DFT results

crystal, space group, system, theory, remark, result
amorphous In-Ga-Zn-O (In:Ga:Zn = 1:4:1), -, "Ga atom (neighbours O at 1.87, 1.88 and 1.90 Å; H at 1.59 Å; nearest metal In at 2.97 Å; 1.54 Å from the defect) at an O vacancy holding one H (charge -1; as H on metal; the missing O was bonded to 3 Ga; nearest metals Ga at 1.5 Å, Ga at 2.1 Å, Ga at 2.4 Å, Ga at 3.7 Å and Ga at 3.8 Å)", DFT (r2SCAN), "not checked against measurements; a learned potential made the glass; metals trap two of the electrons, and in HSE06 such forms are almost never as stable as charge +1; without the cell's charged background, about 0.2 eV higher per unit of positive charge; with the core hole its sign may differ", initial-state Ga 1s binding-energy shift (relative to its element's mean in the defect-free film) 0.07 eV; initial-state Ga 1s binding-energy shift (relative to the same atom without the defect) 0.19 eV
HfZrO4, Pc, "Fe on Hf's site, net spin 5 μB at charge -1 and 4 μB at charge -2", r²SCAN + one-dimensional multiphonon theory with HSE06 coupling, "the host also self-traps holes; other routes probably dominate; such values missed their lab check badly, and real capture can be far faster", direct multiphonon capture cross-section at 300 K (hole capture at charge -2) 3.9e-24 cm²